With r2SCAN+rVV10, we obtain for a surface Mo atom (bonded to O, H and 10 Mo; 1.2 Å below the adsorbate-free surface's top heavy atom; one of 2 alike) beside reacted SiH3(NMe2) (split into C2H8NSi (on Mo and O) and H (on Mo)) on half-monolayer (2×1) phase of O in triply coordinated sites on Mo(110) (adsorbate coverage of 0.89 per nm²) (remark: other products may be lower) an internuclear distance of the molybdenum-oxygen bond of 2.05 Å, an internuclear distance of the molybdenum-hydrogen bond of 2.06 Å, a lower end of the Mo–Mo bond-length range of 2.61 Å and a longest Mo–Mo bond length of 3.21 Å.